{"formula": "interstitial O at the interfaces of SiO2 with both polar surfaces of 4H-SiC", "case": "0.6 Å into the amorphous SiO2 from interface 2, the C face, (000-1), of 4H-SiC against SiO2, bonded to 1 C + 2 Si at charge +2, bonded to 2 Si at charge -2", "xc": "TASK", "remark": "one site in one model; one charge is only metastable; the same calculation in HSE06 missed its lab check", "thermodynamic charge-state transition energy (+1/0) measured from the valence band top of 4H-SiC [eV]": -1.33}